r2SCAN gives CsCrP2S7 (space group C2) a highest phonon frequency of 626 cm-1, a highest longitudinal phonon frequency at gamma of 615 cm-1, a mean phonon frequency of 254 cm-1, a Debye temperature of the mean phonon frequency of 488 K, a widest phonon gap of 57 cm-1 and a zero point energy of 47.3 meV/atom.

HSE06 + SOC predicts that hole transport in monoclinic AsSeS (space group C2/m) has a Seebeck coefficient at 900 K (doping 1e+18 per cm³) of 37 μV/K, a Seebeck coefficient at 900 K (doping 1e+19 per cm³) of 480 μV/K, a Seebeck coefficient at 900 K (doping 1e+20 per cm³) of 361 μV/K and a Seebeck coefficient at 900 K (doping 1e+21 per cm³) of 173 μV/K.

r2SCAN gives tetragonal Cu2YLaO2Te2 (space group P4mm) (remark: signs depend on the cell's orientation) a Pockels coefficient (r13) of 1.48 pm/V, a Pockels coefficient (r33) of -0.72 pm/V and a Pockels coefficient (r51) of -0.31 pm/V.

r2SCAN+U predicts that monoclinic BaMo2O16P4 (space group P21/c) has a net magnetic moment of 0.00 μB/atom.

HSE06 + SOC gives hole transport in monoclinic HgMgS2 (space group Cm) a highest power factor over relaxation time (300 K) of 8.4 ×10¹⁰ W/(m K² s), a highest power factor over relaxation time (600 K) of 26 ×10¹⁰ W/(m K² s) and a highest power factor over relaxation time (900 K) of 45 ×10¹⁰ W/(m K² s).

r2SCAN+rVV10 and r2SCAN predicts that tetragonal SnAlCuSe4 (space group I-4) has an elastic constant (C16) of 0.7 GPa.

r2SCAN+rVV10 and PBEsol+U gives hexagonal V2Ba3S7 (space group P63) a highest polar longitudinal frequency of 511 cm-1.

r2SCAN + SOC predicts that electrons in the conduction band of tetragonal Sc2Ba3O5F2 (space group I4/mmm) has a Seebeck coefficient at 300 K (doping 1e+18 per cm³) of -478 μV/K, a Seebeck coefficient at 300 K (doping 1e+19 per cm³) of -291 μV/K, a Seebeck coefficient at 300 K (doping 1e+20 per cm³) of -162 μV/K and a Seebeck coefficient at 300 K (doping 1e+21 per cm³) of -76 μV/K.